Computed values

When an M-phase (P21/c) Hf0.5Zr0.5O2 (011) film with 8 layers of metal ions and vacuum on both sides (Hf and Zr in alternate planes, with 3 NH3 taken up on each face per 38 Å² cell) is calculated with one-shot HSE06 on r2SCAN+rVV10 orbitals and geometries (remark: not checked against measurements; sensitive to the arrangement of H; the k-mesh can miss a band edge), the E_vac − E_VBM at the surface with the higher E_vac is 4.96 eV, the IE (lower-E_vac face) is 4.89 eV, the electron affinity (E_vac − EC), higher-E_vac face is 0.79 eV, the electron affinity (E_vac − EC), lower-E_vac surface is 0.72 eV and the calculated VBM–CBM gap (counting any surface states) is 4.17 eV.

We ran HSE06 on r2SCAN+rVV10 geometries on an M-phase (P21/c) ZrO2 (010) film with 6 layers of metal ions and vacuum on both sides (with 2 H2O taken up on each face per 27 Å² cell) (remark: not checked against measurements; sensitive to the arrangement of H; the k-mesh can miss a band edge) and found that its ionization energy averaged over both surfaces is 6.87 eV and its χ (mean of both faces) is 1.52 eV.

We ran r2SCAN+rVV10 on a free-standing (100) slab of tetragonal (P42/nmc) HfO2 with 8 cation layers (indexed on a 3.6 × 3.6 × 5.2 Å cell, with 1 × (O replaced by 2 F) on each face per 37 Å² cell) (remark: the same calculation in HSE06 missed its lab check; it may have no barrier to the lower form; only metastable; the k-mesh can miss a band edge) and found that its bulk-referenced ionization potential (average of the two surfaces) is 8.38 eV.